{"formula": "amorphous InGaZnO4 (cooled at 270 K/ps)", "case": "In atom (bonded to 6 O; 3.85 Å from the defect) at an O vacancy holding one H (charge +1; as H on metal; the missing O was bonded to 1 In and 3 Zn; nearest metals Zn at 1.9 Å, Zn at 2.3 Å, In at 2.6 Å, Zn at 2.9 Å and Ga at 3.2 Å)", "xc": "DFT (r2SCAN)", "remark": "not checked against measurements; a learned potential made the glass; includes a lasting rearrangement of the glass; without the cell's charged background, about 0.2 eV higher per unit of positive charge; with the core hole its sign may differ", "In 1s binding energy shift in the initial-state approximation, relative to the In mean in the pristine film [eV]": 0.23, "initial-state indium 1s core-electron binding energy minus that of the same atom without the defect [eV]": 0.31}